formula  system  theory  remark  result
amorphous SiO₂ with 4.1 OH groups/nm²  C atom (in a molecule with no bond to the surface; bonded to 2 H, C and Si) of intact adsorbed Si(nPr)Cl3, at a coverage of 0.69/nm²  HSE06 ΔSCF on r2SCAN+rVV10 geometries  not checked against measurements; one small patch, and a learned potential made the glass; the surface is metastable, as it has a lower form  core-level C 1s binding-energy shift (relative to C bonded to 2 H, C and Si in gaseous Si(nPr)Cl3) -0.79 eV
rock-salt ScS  after r2SCAN structural relaxation  HSE06 + Boltzmann transport with a constant mean free path  not checked against measurements  transverse orbital magnetoresistance Δρ/ρ at Bλ = 100 T nm (averaged over three axes) 0.73 %; transverse orbital magnetoresistance Δρ/ρ at Bλ = 1000 T nm (averaged over three axes) 11 %; longitudinal orbital MR ratio [ρ(B) − ρ(0)]/ρ(0) at Bℓ = 100 T nm, three-axis mean 0.45 %; longitudinal orbital MR ratio [ρ(B) − ρ(0)]/ρ(0) at Bℓ = 1000 T nm, three-axis mean 3.7 %
aqueous cleavage of the Si-O bond of Si(C2H5)(OH)2-OSiH3 (a cluster model of a low-k film or a silane's monolayer) by OH⁻  microsolvated by 3 extra waters, 1 mol/L etchant, associative route  ωB97M-V/C-PCM//B3LYP-D4  this method missed its lab check; the change with temperature is unreliable  lg(k/s⁻¹) per bond from Eyring theory at 80 °C and c(etchant) = 1 mol/L 3.6
H-transfer step from adsorbed CH₃CH₂CH₂ to the Ni(111) surface, CH₃CH₂CH₂* → CH₃CHCH₂* + H*  -  harmonic transition-state theory on RPBE//rev-vdW-DF2  -  log₁₀ of the forward rate constant kf (s⁻¹) at 200 °C 10.9; log₁₀ of the forward rate constant kf (s⁻¹) at 300 °C 11.2; log₁₀ of the forward rate constant kf (s⁻¹) at 400 °C 11.5; log10 kb (s⁻¹ per site, unit coverages) at 300 °C 8.3